DFT results

When the third transition state in the aqueous cleavage of the Si-O bond of Si(CF3)(OH)2-OSiH3 (a cluster model of a low-k film or a silane's monolayer) by H3PO4 (3 further explicit waters, etchant at 1 mol/L, associative path; at this point: Si-O breaks) is calculated with ωB97M-V/SMD//B3LYP-D4, the Si-O Wiberg bond order (bond to the leaving group) is 0.21, the IAO atomic charge at the Si centre is 1.77 e and the charge of the departing O atom in the intrinsic atomic orbital basis is -0.87 e.
We ran ωB97M-V/SMD//B3LYP-D4 on the third TS in the Si-O bond-breaking reaction between HF2⁻(aq) and the SiO2 model cluster SiF3-OSiF3 (3 further explicit waters, etchant at 1 mol/L, associative path; at this point: Si-O breaks and H transfer) and found that its Si-O Wiberg bond order (bond to the leaving group) is 0.04, its IAO atomic charge at the Si centre is 2.08 e and its charge of the departing O atom in the intrinsic atomic orbital basis is -0.94 e.
When the first transition state in the aqueous cleavage of the Si-O bond of Si(CH3)2(OH)-OSi(OH)3 (a cluster model of a low-k organosilicate) by HF2⁻ (3 further explicit waters, etchant at 1 mol/L, associative path; at this point: Si-F forms) is calculated with ωB97M-V/SMD//B3LYP-D4, the Si-O Wiberg bond order (bond to the leaving group) is 0.73, the IAO atomic charge at the Si centre is 1.70 e, the charge of the departing O atom in the intrinsic atomic orbital basis is -1.00 e and the Wiberg bond order of the Si–F bond being formed is 0.19.
When the first intermediate in the aqueous cleavage of the Si-O bond of Si(OH)3-OGe(OH)3 (a cluster model of SiGe's oxide) by HF2⁻ with NH4⁺ (3 further explicit waters, etchant at 1 mol/L, its parts already together, associative path; at this point: adduct) is calculated with ωB97M-V/SMD//B3LYP-D4, the Si-O Wiberg bond order (bond to the leaving group) is 0.50, the IAO atomic charge at the Si centre is 1.91 e, the charge of the departing O atom in the intrinsic atomic orbital basis is -0.92 e and the Wiberg bond order (WBO) of the new silicon–fluorine bond is 0.49.